Calculated properties

Compound; Space group; System; Theory; Remark; Result
ordered Ba₀.₅Sr₀.₅; Pm3̄m, No. 221; -; DFT (PBEsol); -; "fully quasi-harmonic average linear thermal expansivity at room temperature using the PBEsol functional 25.0 ×10⁻⁶ K⁻¹; magnitude ratio of negative to positive mode contributions to the CTE at room temperature (PBEsol) 0.0 %"
ilmenite-type calcium metaplumbate; -; -; hybrid DFT (HSE06); -; calculated band gap 2.95 eV
TlRe₃Se₄Cl₂; P1̄, No. 2; -; r2SCAN+rVV10; -; "ρ_calc 8.09 g/cm³; E_hull (compound itself excluded from the hull) -2 meV per atom; cohesion energy 4.70 eV/atom"
NbTe₄I; P1̄, No. 2; -; r2SCAN+D4; -; formation energy from the elements -0.38 eV/atom
NaAsTe₂; C2/c, No. 15; -; an independent-particle absorption spectrum (r2SCAN, shifted to HSE06's gap); by direct transitions alone, 0.16 eV above the indirect gap; optical absorption edge taken at α = 1 μm⁻¹ 1.32 eV
2H-LiNbS₂; -; carriers: electrons; PBEsol, with HSE06's band energies; -; "relative contribution of acoustic phonons to the resistivity for conduction electrons, to the nearest 5 per cent 15 %; conduction-band density-of-states mass from the HSE06 band structure 1.87 m_e"
monoclinic AlNbO4; C2/m; -; r2SCAN+rVV10; -; average volume per atom 11.7 Å³/atom
Ti₂CuSb₃; P4̄m2, No. 115; -; DFT (r2SCAN); -; formation energy from the elements -0.33 eV/atom
TiBe; Cmcm, No. 63; -; DFT (r2SCAN); -; average volume per atom 13.0 Å³/atom
GeSbTe₂I; P3̄m1, No. 164; -; r2SCAN+D4; -; average volume per atom 33.0 Å³/atom
γ-TeO2; P212121; -; DFT (r2SCAN); -; "electron density-of-states effective mass 1.83 m_e; lightest principal electron mass 0.54 m_e; electron effective mass in the heaviest direction 0.98 m_e; energy separation to the next conduction band at the CBM 0.48 eV; DOS effective mass m_d* for holes 5.32 m_e; minimum eigenvalue of the hole effective-mass tensor 2.52 m_e"
Ag₂W₂O₇ (silver ditungstate); P1̄, No. 2; -; hybrid DFT (HSE06); -; calculated band gap 3.70 eV
LuAlF₆; R3̄, No. 148; gap: HSE06, wavelength: 589, thickness: 500; r2SCAN with independent particles and HSE06's gap; -; "polarization anisotropy of the absorption onset 0.01 eV; absorption coefficient at 589 nm 0.00 per μm; independent-particle electronic dielectric constant 1.94; V-number 122.4"
KLi2Cu3N2; C2; -; DFT (r2SCAN); -; average volume per atom 15.2 Å³/atom
Ca₂RhH₇; R3̄m, No. 166; -; DFT (r2SCAN); -; E_hull (compound itself excluded from the hull) 38 meV per atom
Cd₂P₂Se₆ (cadmium phosphorus triselenide); P3̄1m, No. 162; -; r2SCAN, averaged at 300 K; -; average hole effective mass 0.66 m_e
SrNiF₆; R3̄m, No. 166; -; r2SCAN+U; -; formation energy from the elements -2.65 eV/atom
Sn₅C₆Te₃; P3m1, No. 156; -; r2SCAN+rVV10; -; average volume per atom 23.7 Å³/atom
MgSeS; P213; -; perturbation theory for the dielectric response (r2SCAN); -; high-frequency relative permittivity used in polaron modelling 5.83
Zn4SbTe2Br; I-4; -; the Wannier-Mott model (on r2SCAN's masses and permittivity); -; "exciton Bohr radius (Wannier-Mott model) 40.9 Å; exciton binding energy E_b (Wannier–Mott model) 0.023 eV"
TiAsTe; Immm, No. 71; -; DFT (r2SCAN); -; transport spin polarisation P_t (negative for minority spin) 0.0 %
Zr₅MoSb₂; I4/mcm, No. 140; -; DFT (PBEsol); -; formation energy from the elements -0.52 eV/atom
LiMgPtSn; F4̄3m, No. 216; -; linear response in PBEsol; -; λ_ep 0.32
AgBiS₂ (silver bismuth sulfide); Fd3̄m, No. 227; -; r2SCAN+D4; -; "closest approach in energy of the top valence band to the next lower band around the VBM 0.00 eV; minimum eigenvalue of the hole effective-mass tensor 0.45 m_e; m_h* along the heaviest direction 0.45 m_e; energy separation to the next band at the valence band maximum 0.00 eV; heaviest directional mass among electrons and holes 0.45 m_e"
LiMg₄In; Amm2, No. 38; -; DFT (r2SCAN); -; electrical resistivity of a square nanowire 8 nm wide at room temperature (r2SCAN) 16.7 micro-ohm cm
La4Ge3; I-43d; -; PBEsol, at 300 K with vibrations; -; vibrationally corrected PBEsol equilibrium volume at room temperature 28.30 Å³/atom
Mo₂TcB₂; P4/mbm, No. 127; -; DFT (r2SCAN); -; calculated band gap 0.00 eV
BNH2; Pmn21; -; r2SCAN+rVV10; -; total magnetic moment per atom 0.00 μ_B/atom
Ba₇TiSn₆O₂₁; R3̄, No. 148; -; a calculation of effective masses (r2SCAN on HSE06's structure, without spin-orbit coupling); -; abs(E_v↑ − E_v↓) 0.00 eV
HfAlB₄; P6/mmm, No. 191; -; r2SCAN, from the optical spectrum; -; free-carrier plasma frequency ω_p 5.68 eV
TlIBr; I4/mmm, No. 139; -; r2SCAN+rVV10; -; formation energy from the elements -0.58 eV/atom
SrAcAlO4; I4mm; -; DFT (PBEsol); -; total magnetic moment per atom 0.00 μ_B/atom